{"formula": "a free-standing (110) film of 3 cation layers cut from polar orthorhombic (Pmn21) HfO2", "case": "indexed on a 3.4 × 5.1 × 3.8 Å cell, bare", "xc": "PBEsol on r2SCAN+rVV10 geometries", "remark": "not checked against measurements", "surface energy (mean of both faces) [J/m²]": 1.34, "energy relative to the bulk monoclinic (P21/c) phase [meV per cation]": 763.8, "energy of the crystal that it was cut from relative to the bulk monoclinic (P21/c) phase [meV per cation]": 115.1, "magnitude of the difference between its faces' vacuum levels [eV]": 0.00}
{"formula": "RhAl", "sg": "Pm-3m", "case": "(111) surface, outer planes as cut: Al/Rh/Al/Rh at depths of 0.0/0.9/1.7/2.6 Å", "xc": "r2SCAN+rVV10//rev-vdW-DF2", "remark": "not checked against measurements", "surface energy (at mid-range chemical potentials) [J/m²]": 2.53}